Task: estimate the r²SCAN-D4/SMD//B3LYP-D4 result for the aqueous cleavage of the Si-Ge bond of SiH3-GeH3 (a cluster model of SiGe) by F⁻ (3 further explicit waters, etchant at 1 mol/L, associative path) (remark: this method missed its lab check).
Answer: ΔG of the product complex vs. separated reactants (25 °C) -17.4 kJ mol⁻¹

Q: What does LC-ωPBE-D3(BJ)/SMD//B3LYP-D4 give for Si–Si hydrolysis of Si(OH)3-SiH3 (silicon cluster model, aqueous, NH3-assisted) (plus 3 explicit H2O, etchant conc. 1 M, proceeding associatively) (remark: this method missed its lab check)?
A: The ΔG of the product complex vs. separated reactants (25 °C) is -84.6 kJ mol⁻¹.

Task: estimate the LC-ωPBE-D3(BJ)/SMD//B3LYP-D4 result for the aqueous cleavage of the Si-Sn bond of SiH2(OH)-SnH3 (a cluster model of SiGeSn) by HF (3 further explicit waters, etchant at 1 mol/L, associative path) (remark: this method missed its lab check).
Answer: ΔG of the product complex vs. separated reactants (25 °C) -72.8 kJ mol⁻¹

Q: What does r²SCAN-D4/SMD//B3LYP-D4 give for Al–Sb oxidation by H2O2(aq) in AlSb modeled as the Al(OH)2(H2O)-SbH2 cluster (3 extra explicit H2O, [etchant] = 1 M, multistep oxidation pathway) (remark: this method missed its lab check; includes the metal's uptake of water; the metal may hold too few waters)?
A: The ΔG of the product complex vs. separated reactants (25 °C) is -438.1 kJ mol⁻¹.

Task: estimate the r²SCAN-D4/SMD//B3LYP-D4 result for the reaction of H3PO4 with Ge(OH)2F–OSiH3 (model compound for oxidized SiGe) that cleaves the Ge–O linkage in aqueous solution (plus 3 explicit H2O, etchant conc. 1 M, proceeding associatively) (remark: this method missed its lab check).
Answer: ΔG of the product complex vs. separated reactants (25 °C) 9.6 kJ mol⁻¹

Task: estimate the LC-ωPBE-D3(BJ)/SMD//B3LYP-D4 result for HF-induced splitting of Ti(OH)3-OTi(OH)3 (TiO2 model cluster) at its Ti–O bond with H3O⁺ as co-reactant under aqueous conditions (extra explicit H2O: 3, etchant: 1 mol/L, preassociated, pathway: metal binds incoming ligand first) (remark: this method missed its lab check; includes the metal's uptake of water; the metal may hold too few waters; forms with a further bridge, which can be much lower, were left out).
Answer: ΔG of the product complex vs. separated reactants (25 °C) -32.3 kJ mol⁻¹

Task: estimate the ωB97M-V/C-PCM//B3LYP-D4 result for Si–Ge bond cleavage in Si(GeH3)(OH)2-GeH3 (SiGe cluster model) by OH⁻ and N(CH3)4⁺ in aqueous solution (1 M pre-complexed etchant, +3 explicit H2O, associative route) (remark: this method missed its lab check).
Answer: ΔG of the product complex vs. separated reactants (25 °C) -116.4 kJ mol⁻¹

Q: What does PBE0-D3(BJ)/SMD//B3LYP-D4 give for the aqueous cleavage of the Si-Si bond of Si(SiH3)(OH)2-SiH3 (a cluster model of silicon) by F⁻ (3 further explicit waters, etchant at 1 mol/L, associative path) (remark: this method missed its lab check)?
A: The ΔG of the product complex vs. separated reactants (25 °C) is -70.7 kJ mol⁻¹.